Ni2Ta4S11O (space group Cm) was studied in r2SCAN+rVV10 (remark: doubtful: it includes the strain energy of another functional's geometry), where its energy of mixing from NiTa2O6 and NiTa2S6 in the P42/mnm structure equals 38.06 meV/atom.

NiTa2S2O4 (space group Cm) was studied in PBEsol (remark: doubtful: the cell and its end members may not have kept one structure), where its energy of mixing from NiTa2O6 and NiTa2S6 in the P42/mnm structure equals 131.3 meV/atom.